When a (010)-oriented surface of zirconium tantalum carbide Zr<sub>3</sub>TaC<sub>4</sub> in Cmmm is calculated with r2SCAN, the surface energy is 1.68 J/m2.
When a (120)-oriented surface of Hf-Al compound Hf<sub>2</sub>Al<sub>3</sub> in Fdd2 is calculated with r2SCAN, the surface energy is 1.89 J/m2.
When a (001)-oriented surface of Na-Ag-Tl compound NaAg<sub>2</sub>Tl in Pmma is calculated with r2SCAN, the surface energy is 0.37 J/m2.
We ran r²SCAN+rVV10 on the (11-1) AgCuGa<sub>2</sub>Te<sub>2</sub>Se<sub>2</sub> surface in C2 and found that its surface energy is 0.50 J/m2.